First-principles data

According to PBEsol, an ordered alloy with B substituting for 1 of 4 Al atoms in AlN (#186) (wurtzite structure, neutral Al3BN4 cell of symmetry P3m1, B fills whole (0001) planes, in tension along [0001], other stresses relaxed) has a σ$_{true}$ (tension, ε = 15%) of 49.9 GPa, a σ$_{true}$ (tension, ε = 16%) of 49.9 GPa, a σ$_{true}$ (tension, ε = 17.5%) of 49.6 GPa and a σ$_{true}$ (tension, ε = 20%) of 45.4 GPa.
According to PBEsol, an ordered alloy with In on 1 of 16 Si sites in Si (Fd-3m) (neutral Si15In cell of symmetry F-43m, in tension along [111], other stresses relaxed) has a σ$_{true}$ (tension, ε = 15%) of 16.3 GPa, a σ$_{true}$ (tension, ε = 17.5%) of 16.7 GPa, a σ$_{true}$ (tension, ε = 20%) of 16.6 GPa and a σ$_{true}$ (tension, ε = 22.5%) of 14.5 GPa.
At the RPBE level, TiN (Fm-3m) (under a constant hydrostatic pressure of 4 GPa, in tension along [111], other stresses relaxed, stress and strain counted from the hydrostatic state) shows a σ$_{true}$ (tension, ε = 15%) of 55.4 GPa.